Computed values

Mn$_{2}$TaSe$_{6}$ (P-31m), neutral tantalum vacancy
functional: r2SCAN with the RPA's correction
RPA-corrected tantalum vacancy formation energy: 4.77 eV